Calculated properties

cubic InCuSb in No. 216, in the AgCuSb lattice by BEEF-vdW => theoretical band gap 0.00 eV
monoclinic MgGaTlSe2Te2 in No. 5, [001], [010] shear strain component = +4.5% by r2SCANh => theoretical band gap 1.30 eV
triclinic SeTe2 in No. 1, biaxially strained by -1% in the (001) plane by optB88-vdW => theoretical band gap 0.52 eV
trigonal Ti6O in No. 162, +1% uniaxial strain parallel to [11-20] by HSE06 => theoretical band gap 0.00 eV